Calculated properties

Within PET-OMat-S (machine-learned potential), Ti3RePd2 [P4/mmm] is found to have a lowest zone-center optical phonon frequency (negative if imaginary) of 74.15 cm⁻¹.
CsK2I3 [P-3m1] (on the lattice of RbK2I3) was studied in DFT-r2SCAN, where its lowest zone-center optical phonon frequency (negative if imaginary) equals 43.28 cm⁻¹, its orientationally averaged electronic relative permittivity ε_r,∞ equals 2.789, its orientationally averaged refractive index in the long-wavelength limit equals 1.670 and its double refraction (n_e − n_o) equals 0.008.
Within DFT-r2SCAN, GaAl5P5As [Cm] (-2% biaxial strain in the (001) plane) is found to have a lowest zone-center optical phonon frequency (negative if imaginary) of 86.97 cm⁻¹, an orientationally averaged electronic relative permittivity ε_r,∞ of 7.786 and an orientationally averaged refractive index in the long-wavelength limit of 2.790.
GaAl2B2N5 [R3m] was studied in DFT-PBEsol, where its lowest zone-center optical phonon frequency (negative if imaginary) equals 112.9 cm⁻¹, its orientationally averaged electronic relative permittivity ε_r,∞ equals 5.054, its orientationally averaged refractive index in the long-wavelength limit equals 2.248 and its double refraction (n_e − n_o) equals -0.014.
Within Stillinger-Weber (force field), Hg8S3SeTe4 [P3m1] is found to have a lowest zone-center optical phonon frequency (negative if imaginary) of 15.80 cm⁻¹.
SrIn2P2 [R-3m] was studied in PET-OMat-S (machine-learned potential), where its lowest zone-center optical phonon frequency (negative if imaginary) equals 53.26 cm⁻¹.
CrSi2-type TaGe2 (+2.25% shear strain between [0001] and [1-100]) was studied in DFT-HSE06, where its lowest zone-center optical phonon frequency (negative if imaginary) equals 69.15 cm⁻¹.
Within DFT-HSE06, FePt2Hg [P4/mmm] is found to have a lowest zone-center optical phonon frequency (negative if imaginary) of 58.74 cm⁻¹.
Within DFT-r2SCAN, Ga2AlP2As [Cm] (+1.6% uniaxial strain along [100]) is found to have a lowest zone-center optical phonon frequency (negative if imaginary) of 70.20 cm⁻¹, an orientationally averaged electronic relative permittivity ε_r,∞ of 9.225 and an orientationally averaged refractive index in the long-wavelength limit of 3.037.
beta-MoSi2 (+2.4% biaxial strain in the (10-10) plane) was studied in DFT-r2SCAN, where its lowest zone-center optical phonon frequency (negative if imaginary) equals 194.9 cm⁻¹.
Within DFT-PBEsol, SrPdSb [P-6m2] (+1% uniaxial strain along [1-100]) is found to have a lowest zone-center optical phonon frequency (negative if imaginary) of 89.75 cm⁻¹.
Ba2ZnAl7 [P-4m2] was studied in DFT-PBEsol, where its lowest zone-center optical phonon frequency (negative if imaginary) equals 57.09 cm⁻¹, its phonon contribution to the basal-plane electrical resistivity at room temperature equals 20.06 uOhm cm, its phonon-induced electrical resistivity in the c direction at room temperature equals 79.41 uOhm cm, its electron-phonon mass enhancement parameter λ equals 0.304 and its electron mean free path at room temperature equals 10.17 nm.
AgSiF6 [P-1] was studied in DFT-r2SCAN, where its lowest zone-center optical phonon frequency (negative if imaginary) equals 92.52 cm⁻¹.
ordered Cd0.25Zn0.75S [R3m] was studied in DFT-r2SCAN, where its lowest zone-center optical phonon frequency (negative if imaginary) equals 41.48 cm⁻¹, its mean κ_lat (T = 300 K) equals 10.38 W m-1 K-1, its basal-plane (⊥ c) lattice thermal conductivity at room temperature equals 11.79 W m-1 K-1 and its mean phonon thermal conductivity κ_ph at room temperature, excluding phonon-isotope scattering equals 10.92 W m-1 K-1.
Within DFT-HSE06, LaPdSi [P-6m2] (+1.2% uniaxial strain along [1-100]) is found to have a lowest zone-center optical phonon frequency (negative if imaginary) of 100.7 cm⁻¹.
Within HSE06+D3, H5NCl2 [Imm2] (at 2 GPa) is found to have a lowest zone-center optical phonon frequency (negative if imaginary) of 110.9 cm⁻¹.